Task: estimate the rVV10 result for PbBr2 (space group R-3m) (started as R-3m (form 2)).
Answer: energy relative to the R-3m (form 1) phase -0.810 meV/atom